Computed values

[DFT (r2SCAN)] Ag2GaSe2S [Cc, monoclinic] (remark: metallic, and in good metals electrons carry most of the heat): Pugh ratio (K/G) = 4.86, speed of sound (longitudinal) = 3.71 km s⁻¹, transverse elastic wave velocity vt = 1.49 km s⁻¹, average elastic wave velocity vm = 1.69 km s⁻¹, characteristic Debye temperature Θ = 174 K, minimum lattice thermal conductivity = 0.45 W/mK
[DFT (r2SCAN)] La4Rh2Pd5 [P2/m]: interband part of Im ε(ω) at a photon energy of 3 eV = 16, interband part of Im ε(ω) at a photon energy of 5 eV = 8.7
[DFT (r2SCAN)] Zn5Ga [P-62m]: interband part of Im ε(ω) at a photon energy of 0.5 eV = 62, interband part of Im ε(ω) at a photon energy of 0.75 eV = 28, interband part of Im ε(ω) at a photon energy of 1 eV = 35, interband part of Im ε(ω) at a photon energy of 1.25 eV = 31, interband part of Im ε(ω) at a photon energy of 1.5 eV = 38, interband part of Im ε(ω) at a photon energy of 2 eV = 56
[r2SCAN+U] Ba2CoO4 [P21/c, monoclinic]: c-axis hole effective mass = 4.2 m0, hole effective mass along the b axis = 17 m0
[DFT (r2SCAN)] PuBO3 [P21/m, monoclinic]: effective mass of electrons = 5.00 m0
[r2SCAN+rVV10] CsRbGeSe2S [C2/m, monoclinic]: mean Cs Bader volume = 39.8 Å^3, mean Rb Bader volume = 29.2 Å^3, mean Ge Bader volume = 14.9 Å^3, mean Se Bader volume = 43.4 Å^3, mean S Bader volume = 33.9 Å^3
[r2SCAN+rVV10] C19H15ClN2O [P-1, triclinic]: average C Bader charge = 0.10 e, average H Bader charge = 0.15 e, average O Bader charge = -1.23 e, average N Bader charge = -1.31 e, average Cl Bader charge = -0.27 e
[DFT (r2SCAN)] CuMnTeS [R3m, rhombohedral]: DOS at the Fermi level (SOC included) = 0.48 per eV per atom
[DFT (r2SCAN)] Ag3AuSe3 [P-1, triclinic]: enthalpy of formation = -0.04 eV/atom
[DFT (r2SCAN)] VCu2 [I4/mmm, tetragonal]: plasma frequency ωp = 5.02 eV, vF,rms = 4.36 ×10⁵ m/s, resistivity–mean free path product (ρλ) = 8.94 ×10⁻¹⁶ Ω m², smallest intraband plasma frequency = 4.69 eV, plasma frequency along the direction where it is highest = 5.18 eV, resistivity × MFP along the best axis = 8.53 ×10⁻¹⁶ Ω m²
[r2SCAN+U] La2FeGeO6 [P-1, triclinic]: calculated minimum direct energy gap = 2.93 eV
[DFT (r2SCAN)] MgMn2RuC [P4/mmm, tetragonal]: net magnetic moment μ = 0.00 μB/atom
[r2SCAN+U] Sr2DyMoO6 [P21/c]: b-axis electron effective mass = 0.68 m0, me*[100] = 0.75 m0, conduction-band effective mass normal to the (001) plane = 10 m0
[DFT (r2SCAN)] Ca3Ni6Ge2 [Im-3m, cubic]: mean Ca Bader volume = 13.6 Å^3, mean Ni Bader volume = 15.0 Å^3, mean Ge Bader volume = 19.9 Å^3
[r2SCAN+rVV10] CrVTe4 [C2/m, monoclinic]: 46 component of the elastic stiffness tensor in Voigt notation = -8.4 GPa
[DFT (r2SCAN)] Y2Au4In3 [P-3m1, trigonal]: color coordinate L* = 88, redness (a*) = -1, b* = 8, CIELAB chroma C* = 8
[DFT (r2SCAN)] ZrRh2Pt [P4/mmm] (remark: metallic, and in good metals electrons carry most of the heat): Pugh ratio (K/G) = 1.84, speed of sound (longitudinal) = 5.56 km s⁻¹, transverse elastic wave velocity vt = 3.12 km s⁻¹, average elastic wave velocity vm = 3.47 km s⁻¹, characteristic Debye temperature Θ = 415 K, minimum lattice thermal conductivity = 1.1 W/mK
[DFT (r2SCAN)] PbInO(AsO4) [C2/c, monoclinic]: ΔE_hull = 2 meV atom⁻¹, cohesive energy Ec = 4.36 eV/atom, crystal density = 6.88 g/cm³, formation enthalpy with spin-orbit coupling = -1.527 eV/atom
[DFT (r2SCAN)] NbIr4Zn3 [P4/mmm, tetragonal]: compression modulus = 246 GPa
[r2SCAN+rVV10 shifted to the HSE06 gap] RaDyAgS3 [C2/m, monoclinic] (remark: 4f levels left out): calculated absorption onset energy minus bandgap = 0.68 eV, E_onset (direct absorption, α = 10/μm) = 3.51 eV, α_dir(589 nm) = 0.010 per μm, η_max of an ideal 0.5 μm thick solar cell (direct transitions only) = 10.9 %
[DFT (r2SCAN)] PdAg6Au12 [R-3, rhombohedral]: plasma frequency ωp = 6.97 eV, vF,rms = 10.9 ×10⁵ m/s, resistivity–mean free path product (ρλ) = 11.5 ×10⁻¹⁶ Ω m², smallest intraband plasma frequency = 6.94 eV, plasma frequency along the direction where it is highest = 7.04 eV, resistivity × MFP along the best axis = 11.2 ×10⁻¹⁶ Ω m²
[DFT (r2SCAN)] tetrabasic lead sulfate (Pb5O4(SO4)): shortest S–O distance = 1.47 angstrom, shortest Pb–O distance = 2.19 angstrom
[DFT (r2SCAN)] MgPd2Zn2Ga2 [R-3m, rhombohedral]: unsigned quadrupole coupling constant (QCC) of Pd = 44.9 MHz, highest Pd NQR frequency = 13.5 MHz, electric field gradient Vzz at Zn = -2.41 ×10²¹ V/m², asymmetry parameter η of the Zn EFG tensor = 0.00, unsigned quadrupole coupling constant (QCC) of Zn = 7.10 MHz, highest Zn NQR frequency = 2.13 MHz
[r2SCAN+rVV10 shifted to the HSE06 gap] W2MoTe6 [P-6m2, hexagonal]: n∞ = 3.72, high-frequency relative permittivity = 13.9, index of refraction n for 589 nm light = 4.46, optical anisotropy Δn in the long-wavelength limit = 0.802, Δn at 589 nm = 1.165, E_onset (direct absorption, α = 1/μm) = 1.43 eV